{"formula": "Zr2Pd2Cu2GaIn", "sg": "P-4m2, no. 115", "xc": "GGA-PBEsol", "density of states N(E) averaged over approximately EF ± 0.4 eV [states/eV per atom]": 0.431}
{"formula": "Na6LaLuAs4", "sg": "C2/m, no. 12", "xc": "GGA-PBEsol", "enthalpy of formation [eV per atom]": -0.64}
{"formula": "Sr2MgCu3As4", "sg": "P-4m2, no. 115", "xc": "r2SCAN+SOC", "density of states N(E) averaged over approximately EF ± 0.4 eV [states/eV per atom]": 0.151}
{"formula": "PtSbS", "sg": "P2_13, no. 198", "case": "neutral V_Pt, 24-atom cell", "xc": "r²SCAN", "average outward displacement of the defect's nearest neighbors [angstrom]": -0.021, "largest displacement magnitude among host-lattice atoms [angstrom]": 0.114}